Calculated properties

a (100)-oriented tetragonal ordered Hf₀.₅Ti₀.₅B₂ surface (space group I4̄m2) (t_film = 6.4 Å) was studied in HSE03, where its workfunction equals 4.7 eV.

a (101̄0)-oriented hexagonal Hg2 U1 surface (space group P6/mmm) (t_film = 17.6 Å) was studied in HSE06, where its workfunction equals 4.4 eV.

a (112̄0)-oriented rhombohedral Cu1 Ir1 Sr1 Zn1 surface (space group R3m) (t_film = 10.7 Å) was studied in HSE06, where its workfunction equals 3.3 eV.

Within PBEsol, a (010)-oriented orthorhombic Ru1 Si1 Y1 surface (space group Pnma) (t_film = 4.3 Å) is found to have a workfunction of 3.3 eV.

a (001)-oriented orthorhombic Ag2 F5 Zn1 surface (space group Cmcm) (t_film = 5.3 Å) was studied in HSE06, where its workfunction equals 7.2 eV.

Within HSEsol, a (101)-oriented tetragonal Hf4 In1 Sn1 surface (space group P4/mcc) (t_film = 6.5 Å) is found to have a workfunction of 3.8 eV.

a (100)-oriented tetragonal Mg1 Pd8 surface (space group I4/mmm) (t_film = 12.4 Å) was studied in r2SCAN, where its workfunction equals 4.6 eV.

Within r2SCAN, a (101)-oriented tetragonal Ge2 Ta1 Zr2 surface (space group P4/mbm) (t_film = 9.9 Å) is found to have a workfunction of 3.8 eV.

Within PBEsol, the (001) surface of LaNiCu2 (space group P-1) (12.0 Å film) is found to have a workfunction of 4.2 eV.

a (112̄0)-oriented trigonal Au2 Ba5 Sr2 surface (space group P3̄m1) (t_film = 8.9 Å) was studied in r2SCAN, where its workfunction equals 2.4 eV.

a (010)-oriented monoclinic Ni3 Se4 Te2 surface (space group C2/m) (t_film = 5.5 Å) was studied in HSE06, where its workfunction equals 5.0 eV.

Within LDA, the (10-11) surface of V4Cr (space group R-3m) (10.3 Å film) is found to have a workfunction of 3.9 eV.

Within r2SCAN, a (100) film of TiCoPtGa (about 10 Å thick) is found to have a workfunction of 4.4 eV.

A (100)-oriented film of Au1 Ca1 Ga2 Pd1 (ca. 8 Å thick, in the ordered crystal's own setting, outermost Au sites occupied by Ag) was studied in PBEsol, where its workfunction equals 3.9 eV.

A (10-10) film of Ti3Pd3Ge2Si (about 11 Å thick (on the ordered crystal's own axes), with Pt for the outermost Ge) was studied in r2SCAN (remark: doubtful), where its workfunction equals 4.2 eV.

a (001)-oriented orthorhombic Fe1 La1 Si2 surface (space group Cmcm) (t_film = 4.0 Å) was studied in r2SCAN (remark: doubtful), where its workfunction equals 3.6 eV.

Within PBEsol, a (010)-oriented monoclinic Cu1 Ge2 Hf2 surface (space group C2/m) (t_film = 5.7 Å) is found to have a workfunction of 4.2 eV.

A (112̄0)-oriented film of Au2 In1 Y1 (ca. 9 Å thick, in the ordered crystal's own setting, outermost Au sites occupied by Pt) was studied in r2SCAN, where its workfunction equals 3.9 eV.

a (010)-oriented orthorhombic Co5 Pt6 W1 surface (space group Cmmm) (t_film = 11.3 Å) was studied in r²SCAN+rVV10, where its workfunction equals 4.9 eV.

Within PBEsol, the (11-20) surface of Sc4SnC2Se (space group P-6m2) (6.8 Å film) is found to have a workfunction of 3.0 eV.

Within HSE06, a (100)-oriented tetragonal As2 Rh2 Y1 surface (space group P4/nmm) (t_film = 8.3 Å) is found to have a workfunction of 4.2 eV.

Within r2SCAN, the (010) surface of NbFeGe (space group Pnma) (9.5 Å film) is found to have a workfunction of 4.4 eV.

Within MS-PBEl, a (110)-oriented tetragonal Mg2 Sr3 surface (space group P4/mmm) (t_film = 11.8 Å) is found to have a workfunction of 2.6 eV.

a (112̄0)-oriented rhombohedral ordered LaIn₀.₂₅Ga₀.₇₅ surface (space group R3̄m) (t_film = 8.0 Å) was studied in PBEsol (remark: doubtful: the cell's symmetry or starting geometry may have kept it from a lower structure), where its workfunction equals 3.3 eV.